Computed values

We ran r²SCAN on an O atom (neighbours Ga at 1.85 Å (which has 4 O), Ga at 1.85 Å (3 O), In at 2.25 Å (6 O), In at 2.47 Å (6 O); 2.79 Å from the defect) at an O vacancy holding two H (charge 0; as two H on metals; the missing O was bonded to 2 Ga and 1 Zn; nearest metals Ga at 1.9 Å, Zn at 2.1 Å, Ga at 2.2 Å, In at 3.4 Å and Ga at 3.7 Å) in a-InGaZnO₄ at a low density of 5.24 g/cm³ (remark: such values missed their lab check; a learned potential made the glass) and found that its ¹⁷O quadrupolar coupling constant C_Q is -1.79 MHz and its quadrupolar asymmetry parameter η_Q is 0.40.